## TiPtSi (010) (Pnma, No. 62), 5.7 Å thick film
r2SCAN results
work function: 4.6 eV

## MoGe2 (molybdenum digermanide), thin film exposing the (001) face, ca. 8 Å thick
PBEsol results
work function: 4.5 eV